Calculated properties

PBE gives trigonal Al₁₀MoW [P312] (+1% biaxial strain in the (0001) plane) an electronic DOS in a window of about ±0.4 eV centered on the Fermi energy of 0.196 states/eV per atom.
PBEsol gives Mo7CrN8 [Pmm2] (+2.4% biaxial strain in the (001) plane, other dimensions held) an electronic DOS in a window of about ±0.4 eV centered on the Fermi energy of 0.510 states/eV per atom and a mean biaxial stress (tension positive) of 20.15 GPa.
PBE+D3(BJ) gives monoclinic BiGeMg₁₀ [C2] (remark: doubtful: the k-mesh, or the interpolation on it, may be too coarse) an electronic DOS in a window of about ±0.4 eV centered on the Fermi energy of 0.431 states/eV per atom.
r²SCAN+rVV10 predicts that SnSiGe8C2 [Cm] (+0.8% biaxial strain in the (010) plane) has an electronic DOS in a window of about ±0.4 eV centered on the Fermi energy of 0.081 states/eV per atom.
r2SCAN predicts that monoclinic Ga₃P₂Sb [P2/m] (on the lattice of Ga3As2Sb) has an electronic DOS in a window of about ±0.4 eV centered on the Fermi energy of 0.465 states/eV per atom.
r²SCAN+rVV10 predicts that monoclinic S₄SnV [P2/m] (remark: not the ground state) has an electronic DOS in a window of about ±0.4 eV centered on the Fermi energy of 0.407 states/eV per atom and a maximum site-projected spin moment of 1.152 μ_B.
PBEsol predicts that monoclinic Mo₅N₈W₃ [C2/m] (-2% uniaxial strain along [001]) has an electronic DOS in a window of about ±0.4 eV centered on the Fermi energy of 0.450 states/eV per atom, an energy difference ΔE with respect to the unstrained lattice of 6.403 meV atom⁻¹ and an axial stress under uniaxial loading (tensile positive) of -10.89 GPa.
PBE+D3(BJ) gives monoclinic C₃Ge₅Si₈ [Cm] an electronic DOS in a window of about ±0.4 eV centered on the Fermi energy of 0.149 states/eV per atom.
PBE gives orthorhombic Al₁₁NiTa₄ [C222] (-2% biaxial strain in the (001) plane) an electronic DOS in a window of about ±0.4 eV centered on the Fermi energy of 0.365 states/eV per atom.
PBE predicts that hexagonal FeGeTa [P6̄2m] (spins ferromagnetic) has an electronic DOS in a window of about ±0.4 eV centered on the Fermi energy of 0.780 states/eV per atom and a maximum site-projected spin moment of 0.000 μ_B.
r2SCAN predicts that orthorhombic Ba₄GeIn₂Mg₂Si₃ [Fmm2] has an electronic DOS in a window of about ±0.4 eV centered on the Fermi energy of 0.422 states/eV per atom.
r²SCAN+rVV10 predicts that trigonal C₂GeSi₃ [P3m1] has an electronic DOS in a window of about ±0.4 eV centered on the Fermi energy of 0.222 states/eV per atom.
r²SCAN+rVV10 predicts that trigonal AlPSb₂Te₅ [P3̄m1] (P-3m1 order with 0% unlike pairs) has an electronic DOS in a window of about ±0.4 eV centered on the Fermi energy of 0.447 states/eV per atom.
PBE gives cubic FeNi₂O₄ [Fd3̄m] (remark: doubtful: a missing or small moment may come from starting with too little spin, or none) an electronic DOS in a window of about ±0.4 eV centered on the Fermi energy of 0.814 states/eV per atom.
r²SCAN+rVV10 predicts that orthorhombic MoS₈Sn₂W [Pmm2] (-1.5% uniaxial strain along [100]) has an electronic DOS in a window of about ±0.4 eV centered on the Fermi energy of 0.329 states/eV per atom.
r2SCAN gives Zr4Al3C6 [P63/mmc] (+2% uniaxial strain along [11-20], other dimensions held) an electronic DOS in a window of about ±0.4 eV centered on the Fermi energy of 0.086 states/eV per atom, an energy difference ΔE with respect to the unstrained lattice of 6.419 meV atom⁻¹ and an axial stress under uniaxial loading (tensile positive) of 8.297 GPa.
PBEsol gives NbW2Mo3C6 [P3m1] an electronic DOS in a window of about ±0.4 eV centered on the Fermi energy of 0.289 states/eV per atom.
PBE gives BaTiIr6Si4 [P6/mmm] (remark: doubtful) an electronic DOS in a window of about ±0.4 eV centered on the Fermi energy of 0.509 states/eV per atom.
r2SCAN predicts that tetragonal FeNb₄Si [P4/mcc] has an electronic DOS in a window of about ±0.4 eV centered on the Fermi energy of 0.955 states/eV per atom.
LAK predicts that monoclinic HfO₄W [P2₁/c] (remark: doubtful: the average over energy may be far from the value at the Fermi level itself, and can even change the other way) has an electronic DOS in a window of about ±0.4 eV centered on the Fermi energy of 0.544 states/eV per atom.
WC predicts that Fe3Mn6GeSi2 [P-3m1] (-2.25% biaxial strain in the (0001) plane) has an electronic DOS in a window of about ±0.4 eV centered on the Fermi energy of 0.926 states/eV per atom, a spin polarization P close to the Fermi level of 13.11 % and a maximum site-projected spin moment of 2.043 μ_B.
r2SCAN gives monoclinic GeSi₇Ti₄ [C2] (+3.6% shear strain between [001] and [010]) an electronic DOS in a window of about ±0.4 eV centered on the Fermi energy of 0.338 states/eV per atom, an energy difference ΔE with respect to the unstrained lattice of 4.163 meV atom⁻¹ and a shear stress of 2.692 GPa.
PW91 predicts that hexagonal MoN₂Nb [P6̄] has an electronic DOS in a window of about ±0.4 eV centered on the Fermi energy of 0.559 states/eV per atom.
PBEsol predicts that Ti5Co11 [P4mm] has an electronic DOS in a window of about ±0.4 eV centered on the Fermi energy of 1.157 states/eV per atom, a spin polarization P close to the Fermi level of -32.04 % and a maximum site-projected spin moment of 1.106 μ_B.